Computed values

Crystal, System, Theory, Remark, Result
CH3OH* dissociation to CH3O* and H* on the Rh(211) surface with 1.7 preadsorbed EtCp ligands per nm², 1.78 nm² cell, harmonic transition-state theory on rev-vdW-DF2, this method missed its lab check on clean surfaces' barriers, "log10 of the forward rate constant in s⁻¹ at 200 °C 8.8; log10 of the forward rate constant in s⁻¹ at 300 °C 9.5; log10 of the forward rate constant in s⁻¹ at 400 °C 10.0; lg(k_rev/s⁻¹) at 300 °C, site-normalised, unit coverages 4.8"
surface reaction Si3H8(a) → SiH3SiH2(a) + SiH3(a) on Si-terminated TaSi2(10-12) with Br preadsorbed at 7.9 atoms nm⁻², 1.53 nm² cell, harmonic transition-state theory on rev-vdW-DF2, "this method missed its lab check on clean surfaces' barriers; the surface itself rearranges; an adsorbed state may be short-lived; it may split as it lands; the layer has a lower arrangement that the search missed; the layer rearranges into a higher form than its reference, and a lower one may exist; may include a further rebuilding of the surface; only an estimate, as no saddle converged", log10 of the forward rate constant in s⁻¹ at 200 °C -17.6; log10 of the forward rate constant in s⁻¹ at 300 °C -12.7; log10 of the forward rate constant in s⁻¹ at 400 °C -9.3
Al(CH3)I2* → AlI2* + CH3* on D0₂₃ ZrAl3(110) (Al-terminated), -, harmonic transition-state theory on optB88-vdW//rev-vdW-DF2, the same calculation in rev-vdW-DF2 missed its lab check on barriers, "log10 of the forward rate constant in s⁻¹ at 200 °C 11.8; log10 of the forward rate constant in s⁻¹ at 300 °C 12.0; log10 of the forward rate constant in s⁻¹ at 400 °C 12.1; lg(k_rev/s⁻¹) at 300 °C, site-normalised, unit coverages 11.1; base-10 logarithm of the reactive sticking coefficient at 300 °C 0.0"
reaction Ru(cymene)(chd)* → Ru(chd)* + cymene* on Ru(0001) precovered with 3.8 NH per nm², "1.59 nm² cell, chd: 1,3-cyclohexadiene, cymene: p-cymene", harmonic transition-state theory on optB88-vdW//rev-vdW-DF2, "the same calculation in rev-vdW-DF2 missed its lab check on clean surfaces' barriers; DFT didn't follow the whole path; the saddle is mainly another motion than the bond's breaking; may be too fast, as any rise to the separated fragments isn't counted", log10 of the forward rate constant in s⁻¹ at 200 °C 0.6; log10 of the forward rate constant in s⁻¹ at 300 °C 2.7; log10 of the forward rate constant in s⁻¹ at 400 °C 4.1
Al(CH3)3_ads + PtF6_ads → Al(CH3)3F_ads + PtF5_ads over Pt(111), -, harmonic transition-state theory on RPBE//rev-vdW-DF2, "a bond is so stretched that an adsorbate may be little more than its pieces; only an estimate, as no saddle converged", "log10 of the forward rate coefficient in s⁻¹ per surface site at 200 °C, for unit coverages of the reactants 12.6; log10 of the forward rate coefficient in s⁻¹ per surface site at 300 °C, for unit coverages of the reactants 12.6; log10 of the forward rate coefficient in s⁻¹ per surface site at 400 °C, for unit coverages of the reactants 12.5; lg(k_rev/s⁻¹) at 300 °C, site-normalised, unit coverages 0.1"
dissociation of adsorbed CH3CH(CH3)OH into adsorbed CH3CH(CH2)OH and H on O-precovered Mo(110) (10.7 O atoms per nm²), 1.12 nm² cell, harmonic transition-state theory on RPBE//rev-vdW-DF2, "the layer has a lower arrangement that the search missed; the barrier may be too high, as the path starts above the reactants' lowest state; may be too fast, as any rise to the separated fragments isn't counted", log10 of the forward rate constant in s⁻¹ at 200 °C -6.7; log10 of the forward rate constant in s⁻¹ at 300 °C -3.5; log10 of the forward rate constant in s⁻¹ at 400 °C -1.2
formation of SiH2N(CH3)2* and H* from SiH3N(CH3)2* on the Co/Si-terminated CoSi(100) slab with N(CH3)2 preadsorbed at a surface density of 3.4 nm⁻², 1.17 nm² cell, harmonic transition-state theory on r²SCAN+rVV10//rev-vdW-DF2, "the same calculation in rev-vdW-DF2 missed its lab check on clean surfaces' barriers; the layer rearranges into a higher form than its reference, and a lower one may exist; it may split as it lands; the slab's lower magnetic state isn't used; may be too fast, as any rise to the separated fragments isn't counted", log10 of the forward rate constant in s⁻¹ at 200 °C 12.8; log10 of the forward rate constant in s⁻¹ at 300 °C 12.8; log10 of the forward rate constant in s⁻¹ at 400 °C 12.9
the reaction Ir(MeCp)(chd)* + O* → Ir(chd)* + cyclo[C(CH3)(O)CHCHCHCH]* on Ir(211), "chd: 1,3-cyclohexadiene", harmonic transition-state theory on optB88-vdW//rev-vdW-DF2, "the same calculation in rev-vdW-DF2 missed its lab check on barriers; an adsorbate's ring lies on the surface, and has nearly left its metal; the saddle is only one stage's, and another may be higher; a much lower path may exist; DFT didn't follow the whole path", "log10 of the forward rate coefficient in s⁻¹ per surface site at 200 °C, for unit coverages of the reactants -25.7; log10 of the forward rate coefficient in s⁻¹ per surface site at 300 °C, for unit coverages of the reactants -18.8; log10 of the forward rate coefficient in s⁻¹ per surface site at 400 °C, for unit coverages of the reactants -14.0"